Calculated properties

PBEsol at r2SCAN's lattice predicts that the magnesium-nitrogen pair (Mg_In–N_O) in bixbyite In2O3 (Ia-3) (charge +2, C1 symmetry, local vibrational mode: the 2nd highest of 2, in a phonon gap) (remark: its lab check passed, but had no case like this; may lie within the host's longitudinal optical band) has a harmonic frequency ω of 262 cm-1.

r2SCAN+rVV10 predicts that the band of the C-C stretch of CH3 bonded to C (mixed with the C-C stretch of CH2 bonded to C and Si; one mode per cell) at the reacting site after the step O-H* + Si(nPr)Cl3 → O-Si(nPr)Cl2* + HCl on hydroxylated (-111)-oriented monoclinic HfO2 surface with 2.3 × 10¹⁴ terminal and 2.3 × 10¹⁴ bridging OH per cm² (cell area 1.3 nm²) (remark: such values missed their lab check in r2SCAN+rVV10; the product may have lower forms) has a harmonic frequency ω of 1047 cm-1 and a harmonic wavenumber after deuteration (H → D) of 861 cm-1.

rev-vdW-DF2 gives the band of the bend of OH bonded to Hf and Si (one mode per cell) at the reacting site after the step Hf-O-H* + ZnEt2 → Hf-O-ZnEt* + C2H6 (earlier: HfCl4 binds at O-H and loses Cl as HCl, then H2O replaces the grafted group's Cl with OH, releasing HCl (three times)) on (101) surface of α-cristobalite SiO2 with 4.9 Q³ silanols/nm² (cell area 1.6 nm²) (remark: such values missed their lab check in r2SCAN+rVV10; the product may have lower forms) a harmonic frequency ω of 975 cm-1.

PBEsol at r2SCAN's lattice gives N on O's site next to Si on Y's site in cubic Y2O3 (Ia-3) (charge -2, C1 symmetry, local vibrational mode: the 3rd highest of 3, mainly a stretch of O-Si) (remark: its lab check passed, but had no case like this) a harmonic frequency ω of 636 cm-1.